Simulation summary

## double perovskite Cl6Cs2NaSm
SCAN+rVV10 results
formation energy: -2.36 eV/atom